Simulation summary

compound & symmetry & method & result \\
\hline
Mo3Cr3Ga2 & R32 & r2SCAN & C11 301 GPa; C12 86.4 GPa; C13 99.3 GPa; C33 308 GPa; C44 126 GPa; C14 16.0 GPa \\
Lu(SeO3)F & P2_1/c & r2SCAN & C46 -2.6 GPa \\
CsNa2CuO2 & I4/mmm & r2SCAN & C11 66.4 GPa; C12 26.9 GPa; C13 32.8 GPa; C33 56.2 GPa; C44 1.6 GPa; C66 34.2 GPa \\
Ir2PtGe4 & C2/m & r2SCAN & C11 200 GPa; C12 91.3 GPa; C13 77.8 GPa; C22 200 GPa; C23 120 GPa; C33 271 GPa \\
Y3Mg7 & C2/m & r2SCAN & C46 -7.1 GPa \\
AgMn(PO4)2 & P-1 & r2SCAN+U & C11 127 GPa; C12 7.9 GPa; C13 26.1 GPa; C22 109 GPa; C23 20.0 GPa; C33 52.7 GPa \\
Pd3Pt4Cu & C2/m & r2SCAN & C46 -10.6 GPa \\
Ba3Fe2Ge4O14 & C2 & r2SCAN+U & C44 50.1 GPa; C55 47.8 GPa; C66 30.4 GPa; C15 6.5 GPa; C25 -21.6 GPa; C35 3.0 GPa \\